formula, case, theory, remark, Si-Si bond length (min) [Å], largest bonded Si–Si distance [Å], Si–Hf bond length to the adsorbate [Å]
pristine p(2×2)-reconstructed Si(100) with buckled dimers, "surface Si atom (bonded to 4 Si, and to Hf of the adsorbate; 1.6 Å below the adsorbate-free surface's top heavy atom) beside reacted HfCl4 (split into Cl2Hf (on Si) and 2 × Cl (on Si)), surface coverage 0.85 nm⁻²", r2SCAN+rVV10, other products may be lower, 2.32, 2.43, 2.97